DFT results

r2SCAN+D3(BJ)-ATM gives the (11-20) surface of CdZn3Se2Te2 (P3m1) (8.4 Å film) a surface energy γ of 0.3 J/m2.
r²SCAN gives a Re-on-Ga substitution (ReGa) in IGZO (R3m, #160) (1 in 4) (remark: doubtful: differences from other cells or methods may come from unequal k-meshes, smearings or other settings) a maximum local spin moment of 2.013 Bohr magnetons.
HSE predicts that a Hf-on-Zr substitution (HfZr) (site 1 of 2) in Ga1 Ir2 Ni1 Zn2 Zr3 (Cm, #8) (1 in 9) has a near-Fermi-level density of states (DOS, window half-width ≈ 0.4 eV) of 0.502 states/eV per atom.
GGA-PBEsol predicts that a (1 1 0) slab of Gd1 Hg1 (Pm-3m, #221) (7.8 Å film) has a near-Fermi-level density of states (DOS, window half-width ≈ 0.2 eV) of 1.746 states/eV per atom, a spin polarisation near the Fermi level of -30.51 % and a maximum local spin moment of 7.114 Bohr magnetons.